First-principles data

| formula | symmetry | case | method | remark | isotropic ⁷³Ge hyperfine coupling a [MHz] | axial ⁷³Ge hyperfine coupling b (A∥ = a + 2b) [MHz] |
|---|---|---|---|---|---|---|
| α-alumina | R-3c, No. 167 | nearest-neighbor V_Al–Ge_Al pair, charge 0, spin 1, about C1 symmetry, nucleus: Ge with 6 O at 1.84 to 1.95 Å, part of the defect, 3.81 Å from the atom with the most spin | PBEsol on HSE06 geometries | the ground state is unsure; the isotropic part lacks core polarization | 0.54 | -0.02 |